Formula	System	Functional	Remark	Result
amorphous In-Ga-O with In:Ga = 2:1	O atom (bonded to 4 In; 3.30 Å from the defect) at interstitial H (charge -1; as H on metal; nearest metals In at 1.9 Å, In at 1.9 Å, Ga at 2.6 Å, In at 3.2 Å and Ga at 3.3 Å)	HSE06 on r2SCAN geometries	such values missed their lab check; a learned potential made the glass; usually not the lowest form at this charge; includes a lasting rearrangement of the glass; the sign means little, as η is near 1	NQCC C_Q for ¹⁷O -2.45 MHz
amorphous Ga-Zn-O with Ga:Zn = 1:2	O atom (bonded to 2 Ga and 1 Zn; 2.82 Å from the defect) at an O vacancy holding two H (charge +2; as one H on metal and a hydroxyl; the missing O was bonded to 1 Ga and 3 Zn; nearest metals Zn at 1.7 Å, Zn at 2.0 Å, Zn at 2.9 Å, Ga at 3.0 Å and Zn at 3.1 Å)	DFT (r2SCAN)	such values missed their lab check; a learned potential made the glass; includes a lasting rearrangement of the glass	NQCC C_Q for ¹⁷O 5.14 MHz; η (EFG) 0.78
amorphous indium gallium zinc oxide with an atomic ratio of In:Ga:Zn = 2:1:3	O atom (bonded to 2 In and 1 Ga; to 2 In, 1 Ga and 1 Zn without the defect; 3.06 Å from the defect) at interstitial H (charge -1; as a hydroxyl; nearest metals Zn at 2.5 Å, Ga at 2.7 Å, Zn at 2.7 Å, In at 2.9 Å and In at 2.9 Å)	HSE06 on r2SCAN geometries	such values missed their lab check; a learned potential made the glass; it may ionize in a larger cell; metals trap two of the electrons, and in HSE06 such forms are almost never as stable as charge +1; includes a lasting rearrangement of the glass	NQCC C_Q for ¹⁷O 4.41 MHz
amorphous In-Zn oxide (In:Zn = 5:1)	O atom (bonded to 3 In and 1 Zn; 3.69 Å from the defect) at an O vacancy (charge +2; the missing O was bonded to 4 In; nearest metals In at 2.4 Å, In at 2.4 Å, In at 2.5 Å, In at 2.6 Å and Zn at 3.7 Å)	LAK on r2SCAN geometries	such values missed their lab check; a learned potential made the glass	NQCC C_Q for ¹⁷O 3.03 MHz
amorphous indium gallium zinc oxide with an atomic ratio of In:Ga:Zn = 2:3:1	O atom (bonded to 1 In and 2 Ga; 3.19 Å from the defect) at an O vacancy (charge 0; the missing O was bonded to 1 In and 2 Ga; nearest metals Ga at 1.5 Å, In at 1.9 Å, Ga at 2.4 Å, Ga at 3.3 Å and Ga at 3.7 Å)	HSE06 on r2SCAN geometries	such values missed their lab check; a learned potential made the glass	NQCC C_Q for ¹⁷O 4.20 MHz
amorphous Ga-Zn oxide (Ga:Zn = 5:1)	O atom (bonded to 3 Ga at 1.82 to 1.97 Å), defect-free, quenched sample 7	HSE06 on r2SCAN geometries	such values missed their lab check; a learned potential made the glass	NQCC C_Q for ¹⁷O 5.94 MHz
amorphous InGaZnO4 (cooled at 270 K/ps)	O atom (bonded to 2 In and 1 Ga; 2.72 Å from the defect) at an O vacancy with one H 4.6 Å away (charge +1; as H on metal; the missing O was bonded to 1 In and 3 Zn; the metals nearest to the vacant site are Zn at 1.9 Å, Zn at 2.3 Å, In at 2.6 Å, Zn at 2.9 Å and Ga at 3.2 Å)	DFT (r2SCAN)	such values missed their lab check; a learned potential made the glass; includes a lasting rearrangement of the glass	NQCC C_Q for ¹⁷O 5.39 MHz; η (EFG) 0.18
amorphous In-Ga-O with In:Ga = 1:2	O atom (bonded to 2 In and 2 Ga at 1.84 to 2.38 Å), pristine, quenched model 8	HSE06 on r2SCAN geometries	such values missed their lab check; a learned potential made the glass	NQCC C_Q for ¹⁷O 3.66 MHz